r²SCAN gives CaLa2Ni2 (space group Cmmm, #65) a mean atomic volume of 26.7 Å^3/atom. r²SCAN+rVV10 gives NiPSe4 (space group C2/m) an unscreened Drude plasma energy of 2.71 eV, a lowest principal unscreened plasma frequency of 1.96 eV, a lowest plasmon frequency of 20.58 eV, an αs (opaque sample) of 57 %, a luminous transmittance T_lum for a 10 nm thin film of 34 % and a width of the photon-energy range with hyperbolic dispersion of 0.00 eV. r²SCAN gives Ra3SeO6 (space group R-3, #148) an electron effective mass of 0.39 m₀. r²SCAN+U+rVV10 gives Na3Tl3MnI8 (space group R-3m, #166) a shortest Mn–I bond length of 2.97 Å, a shortest Na–I bond length of 3.18 Å and a shortest Tl–I bond length of 3.46 Å. r²SCAN predicts that Ce3SiN5 (space group I4/mcm, #140) has a magnetic polarization J of 0.097 T and a DOS spin polarization at EF of 81 %. r²SCAN predicts that In2SnTeO8 (space group Cmmm) has an elastic constant C44 of 62.8 GPa, an elastic constant C55 of 103 GPa and an elastic constant C66 of 31.1 GPa. r²SCAN+rVV10 predicts that C21H14INO2S (space group P-1, #2) has a S quadrupolar coupling magnitude of 5.05 MHz, a highest ν_NQR(S) of 2.55 MHz, a Vzz(I) of 120 ×10²¹ V/m², a quadrupole asymmetry parameter for iodine of 0.13, an I quadrupolar coupling magnitude of 2002 MHz and a highest ν_NQR(I) of 599 MHz. r²SCAN+rVV10 gives PoS2 (space group C2/m, #12) a Vzz(Po) of -263 ×10²¹ V/m², a quadrupole asymmetry parameter for polonium of 0.04, a Vzz(S) of 18.5 ×10²¹ V/m², a quadrupole asymmetry parameter for sulfur of 0.13, a S quadrupolar coupling magnitude of 31.1 MHz and a highest ν_NQR(S) of 15.6 MHz.